α-cristobalite SiO2(101) with 4.9 single silanols per nm², etch step (*O)2Si(OH)2 + H2O(g) → (*O)Si(OH)3 + *OH (H2O breaking the Si-O back bond, with a neighbouring group of the surface as the proton's relay; once the site has reacted with 1 H2O), 1.63 nm² cell by HSE06-D3(BJ)//r2SCAN+rVV10 with a CCSD(T) cluster correction (remark: not checked against measurements) => initial-state adsorption energy Ead (negative for binding) -0.68 eV, reaction energy ΔEr (product relative to isolated reactants) -0.04 eV
hafnium dioxide (HfO2), O recoil, monoclinic baddeleyite structure, axes a < b < c, β = 99°, bonded to 3 Hf, 192-atom cell at 0 K, kicked about 3° off [001], 69° from pointing at a bonded neighbour, on a line that passes 1.0 Å from the O atom 2.6 Å ahead by r2SCAN molecular dynamics (remark: may be off, as a trajectory didn't conserve energy well) => peak kinetic energy of any non-PKA atom (24.8 eV recoil) 1.7 eV
gaseous RhFCl2, name: dichlorofluororhodium by G0W0@ωB97X-D3(BJ)//ωB97X-D3(BJ) (remark: not checked against measurements) => electron binding energy of occupied level 19, numbered downward from the highest with degenerate levels taken together 15.1 eV, electron binding energy of occupied level 20, numbered downward from the highest with degenerate levels taken together 15.9 eV, electron binding energy of occupied level 21, numbered downward from the highest with degenerate levels taken together 16.3 eV, electron binding energy of occupied level 22, numbered downward from the highest with degenerate levels taken together 16.4 eV, electron binding energy of occupied level 23, numbered downward from the highest with degenerate levels taken together 17.0 eV, electron binding energy of occupied level 24, numbered downward from the highest with degenerate levels taken together 25.3 eV
Ga2O3 in the amorphous state, O atom (bonded to 3 Ga; 2.59 Å from the defect) at an O vacancy holding two H (charge +2; as one H on metal and a hydroxyl; the missing O was bonded to 3 Ga; nearest metals Ga at 1.9 Å, Ga at 2.3 Å, Ga at 2.5 Å, Ga at 2.7 Å and Ga at 2.9 Å) by DFT (r2SCAN) (remark: such values missed their lab check; a learned potential made the glass) => ¹⁷O C_Q 4.84 MHz, η (EFG) 0.14
4H-SiC in P63mc, As on Si's site next to Mg on Si's site, 4H polytype, charge 0, spin 1/2, on the quasi-cubic site of Si and the quasi-cubic site of Si, about C1 symmetry, nucleus: As with 4 C at 1.86 to 1.93 Å, part of the defect, 5.01 Å from the atom with the most spin by hybrid DFT (HSE06) (remark: the isotropic part lacks core polarization; in a test radical the isotropic part was over 25% off the all-electron value) => Fermi contact hyperfine constant of ⁷⁵As 0.79 MHz, axial component T of the As-75 hyperfine tensor (A∥ = a_iso + 2T) 1.27 MHz
CH3OH adsorbed on Ru(0001) precovered with 1.3 dmbd per nm², 1.59 nm² cell, dmbd: 2,3-dimethylbutadiene by RPBE//rev-vdW-DF2 (remark: the same calculation in rev-vdW-DF2 missed its lab check on clean surfaces) => binding energy to the surface (negative if bound) 0.02 eV
In-Ga-Zn oxide (amorphous, 1:2:1 metal atomic ratio), O atom (of a hydroxyl; neighbours Ga at 1.96 Å (which has 5 O), Zn at 2.06 Å (3 O); H at 0.969 Å; 0.97 Å from the defect) at interstitial H (charge -1; as a hydroxyl; nearest metals Zn at 2.5 Å, Ga at 2.5 Å, Ga at 2.6 Å, Zn at 2.9 Å and Ga at 3.1 Å) by LAK on r2SCAN geometries (remark: such values missed their lab check; a learned potential made the glass; it may ionize in a larger cell; metals trap two of the electrons, and in HSE06 such forms are almost never as stable as charge +1; includes a lasting rearrangement of the glass; the sign means little, as η is near 1) => ¹⁷O C_Q -6.35 MHz, η (EFG) 0.86
V-doped Σ9 (114)[1-10] symmetric tilt grain boundary in bcc Mo, substituting for Mo 2.6 Å from the boundary plane, one solute atom per 0.84 nm² by DFT (r2SCAN) (remark: this method missed its lab check) => solute binding energy relative to a substitutional site in bulk Mo, negative if bound 0.10 eV
an O vacancy with added F near the interface of monoclinic HfO2(001) on amorphous SiO2, 0.8 Å into the monoclinic HfO2 from interface 2 by hybrid DFT (HSE06) (remark: one site in one model; not checked against measurements) => energy required to remove the F atom to a free neutral atom at fixed defect charge +1 7.14 eV, energy required to remove the F atom to a free neutral atom at fixed defect charge 0 6.21 eV
ordered Ge0.25Si0.75 in P-4m2, Mg_Si, an ordered alloy, on the 2g site with 2 Si + 2 Ge neighbours at a mean 2.38 Å by DFT (r2SCAN) (remark: this charge state isn't settled; may be far off, from a poor partition) => magnesium Bader net charge at a total defect charge of 0 1.50 e
the reaction CH3CH2CH* → CH3CH2C* + H* on Al-terminated D023-ZrAl3(110) by RPBE//rev-vdW-DF2 => energy barrier for the surface reaction from the adsorbed initial state 1.33 eV
freestanding (-111)-oriented monoclinic ZrO2 (P21/c) thin film with a thickness of 6 cation layers, bare, doped with 1 Ta for Zr and 1 N for O per 44 Å² cell, dopants in the second cation layer by r2SCAN+rVV10 (remark: this method missed its lab check) => E_seg relative to the middle of the film (negative means favorable) -0.205 eV per Ta
elementary step acac* + N2H4* -> Hacac* + NH2NH* on the Rh(100) surface, Hacac: acetylacetone (enol), acac: acetylacetonate by optB88-vdW//rev-vdW-DF2 (remark: the same calculation in rev-vdW-DF2 missed its lab check; a lower minimum lies just before the saddle) => activation barrier with respect to the separately adsorbed reactants 0.39 eV
low-density a-InGaZnO4 (ρ = 5.24 g/cm³), Zn atom (neighbours O at 1.94, 1.98, 2.00 and 2.09 Å; nearest metal Zn at 3.26 Å; 4.59 Å from the defect) at an O vacancy holding one H (charge 0; as H on metal; the missing O was bonded to 2 Ga and 1 Zn; nearest metals Ga at 2.1 Å, Ga at 2.5 Å, Zn at 2.7 Å, Ga at 3.4 Å and In at 3.4 Å) by HSE06 on r2SCAN geometries (remark: not checked against measurements; a learned potential made the glass; the isotropic part lacks core polarization; this form is never the stable one in HSE06) => isotropic ⁶⁷Zn hyperfine coupling constant 14.9 MHz, ⁶⁷Zn hyperfine coupling Axx (smallest-magnitude principal value) 14.1 MHz, intermediate-magnitude principal value of the ⁶⁷Zn hyperfine tensor 14.2 MHz, ⁶⁷Zn hyperfine tensor eigenvalue of greatest magnitude 16.6 MHz
Bi atom occupying an Ti site in amorphous Ru50Ti50, mean over sites by DFT (r2SCAN) (remark: not checked against measurements; a learned potential made the glass; only 1 site gave a value; sites were chosen for an easy hop of the host's atom) => energy gained on bringing a Ti vacancy from far away to a neighbouring site 0.48 eV, migration energy for exchange with a neighbouring Ti vacancy 0.41 eV
reaction AlH2(acac)* → AlH(acac)* + H* on Al-terminated NiAl(100), acac: acetylacetonate by optB88-vdW//rev-vdW-DF2 (remark: this method puts whole depositions too far uphill; a bond is so stretched that an adsorbate may be little more than its pieces) => reaction energy with each species adsorbed separately -0.01 eV